Calculated properties

According to r2SCAN+rVV10, the etch reaction HfF4(s) + 4 CH3COOH(g) → Hf(CH3COO)4(g) + 4 HF(g) of HfF4 in its bulk form (C2/c) has an energy of the overall reaction per atom removed of 2.96 eV.
According to rev-vdW-DF2//r2SCAN+rVV10, the reaction Al* + 3 F* + Htfac(g) → AlF2(tfac)(g) + HF(g) (tfac = trifluoroacetylacetonate) at the added Al atom (originally bonded to 5 F) on α-AlF3(01-12) plus one AlF3 unit (1.92 nm² slab cell) (remark: r2SCAN+rVV10 missed its lab check on which materials etch) has an energy of the overall reaction per atom removed of 1.97 eV.
According to rev-vdW-DF2//r2SCAN+rVV10, the reaction Hf* + 4 F* + 2 CH3CN(g) → Hf vacancy + HfF4(CH3CN)2(g) at a top Hf atom (originally bonded to 6 F; already out on the surface, 6.3 Å from its lattice site) on F-terminated m-HfO2(-111) (18.3 F nm⁻²) (for a reconstructed variant of the surface, lateral cell area 1.31 nm²) (remark: not checked against measurements; the surface has many rebuilt forms, and lower ones may exist; the surface is metastable, as it has a lower form) has an energy of the overall reaction per atom removed of 0.84 eV.
According to ωB97M-V//r2SCAN+rVV10, the etch reaction CdF2(s) + 2 HCl(g) → CdCl2(g) + 2 HF(g) of CdF2 in its bulk form (Fm-3m) (remark: only r2SCAN+rVV10 has a lab check's verdict) has an energy of the overall reaction per atom removed of 1.47 eV.
According to rev-vdW-DF2//r2SCAN+rVV10, the etch reaction LaCl3(s) + 2 NMe3(g) → LaCl3(NMe3)2(g) of bulk LaCl3 (P63/m) (remark: only r2SCAN+rVV10 has a lab check's verdict) has an energy of the overall reaction per atom removed of 0.67 eV.
According to RPBE//r2SCAN+rVV10, the reaction Sc* + 3 F* + 2 Si(CH3)3(OCH3)(g) → Sc vacancy + ScF(OCH3)2(g) + 2 SiF(CH3)3(g) at a top Sc atom (originally bonded to 6 F) on six-coordinated surface site of ScF3(100) (1.62 nm² slab cell) (remark: r2SCAN+rVV10 missed its lab check on which materials etch; includes a rearrangement of the surface; the vacancy's form may be peculiar to r2SCAN+rVV10) has an energy of the overall reaction per atom removed of 4.06 eV.
At the ωB97M-V//r2SCAN+rVV10 level, the etch reaction ZnF2(s) + 2 H2O(g) → Zn(OH)2(g) + 2 HF(g) of bulk ZnF2 (P42/mnm) (remark: only r2SCAN+rVV10 has a lab check's verdict) shows an energy of the overall reaction per atom removed of 3.36 eV.
According to ωB97M-V//r2SCAN+rVV10, the reaction Sn* + 4 F* + PEt3(g) → Sn vacancy + SnF4(PEt3)(g) at a top Sn atom (originally bonded to 6 F) on SnF4(001) (1.65 nm² cell) (remark: not checked against measurements) has an energy of the overall reaction per atom removed of 2.76 eV.